DFT results

Pt8Si (#65) by DFT-r2SCAN -> solar absorptance of a flat surface 28 %, plasmonic quality factor −ε1/ε2 at 633 nm 0.77, optical reflectivity at a wavelength of 633 nm 71 %, visible light transmittance of a film 10 nm thick 22 %, reflectance contrast between polarisations at 633 nm 4 points, ⟨ε2^inter⟩ (λ = 800–2500 nm) 50.5
Th3In5 (#63) by DFT-PBE -> current spin polarisation (positive for majority spin) 0.0 %